Simulation summary

r2SCAN predicts that a complex of a substitutional S impurity at the O site and a substitutional N impurity at the O site in monoclinic hafnium(IV) oxide (space group P21/c, #14) (q = -1, 3-fold and 4-fold coordinated O sites, host O–Hf bond lengths 2.04–2.14 Å and 2.14–2.25 Å, respectively) has a Bader effective charge of an individual Hf atom at a distance of 1.4 Å from the defect center of 2.50 e, a Bader effective charge of an individual O atom at a distance of 2.3 Å from the defect center of -1.35 e, a Bader effective charge of an individual Hf atom at a distance of 2.8 Å from the defect center of 2.58 e, a Bader effective charge of an individual Hf atom at a distance of 3.0 Å from the defect center of 2.60 e, a Bader effective charge of an individual O atom at a distance of 3.1 Å from the defect center of -1.29 e and a Bader effective charge of an individual Hf atom at a distance of 3.1 Å from the defect center of 2.60 e.

r2SCAN on r2SCAN+rVV10 geometries predicts that a Hf atom (in C2H7HfO2; bonded to H and 2 O, and to 2 O of the surface) of the adsorbed product of the step O-Hf(OMe)3* → O-HfH(OMe)2* + H2C=O (earlier: Hf(OMe)4 monomer binds at O-H and loses OMe as MeOH) on OH-terminated α-cristobalite SiO2(101) bearing 4.9 single Si–OH groups per square nanometer (adsorbed at an areal density of 0.61/nm²) (remark: the product may have lower forms) has a Bader atomic charge q(Hf) in the electronic ground state of 2.48 e, a Hf Bader charge (core-hole state, incl. hole charge) of 2.56 e and a number of electrons gained by the adsorbate on core-hole formation from Bader analysis, which overestimates the charge transfer of 0.31.

r2SCAN gives a substitutional Sb impurity at the Hf site in hafnium zirconate (space group Pc, #7) (polar orthorhombic phase, Hf and Zr in alternate (001) planes, charge +1, atom: Hf with 7 O at 2.02 to 2.40 Å, 3.5 Å from the defect) a ground-state q_Bader(Hf) of 2.65 e and a change in Hf Bader charge relative to the perfect crystal of -0.01 e.